DFT results

crystal	space group	case	method	E_surf [J/m^2]
monoclinic NbP2 (niobium diphosphide)	C2/m, no. 12	(110) slab, 12.0 Å thin film	r2SCAN	1.6